When monoclinic Al4Se3S2 (space group C2/m) is calculated with PBEsol+D3(BJ), the density of electronic states g(E) within roughly 0.4 eV on either side of the Fermi level is 0.219 states/eV per atom. We ran TASK on the (100) surface of CsAlCl4 (space group Pnma) (11.6 Å film) and found that its ionization energy is 7.79 eV. When a neutral Ni-on-Co antisite defect in trigonal Ti2CoNi2Si4 (space group P3m1) (calculated in a cell of 36 atoms) is calculated with r2SCAN meta-GGA, the density of electronic states g(E) within roughly 0.4 eV on either side of the Fermi level is 0.257 states/eV per atom. When cubic MgYAuCu (space group F-43m) is calculated with r2SCAN+D3(BJ), the density of electronic states g(E) within roughly 0.2 eV on either side of the Fermi level is 0.583 states/eV per atom and the average band velocity magnitude at EF is 6.162 10⁵ m/s.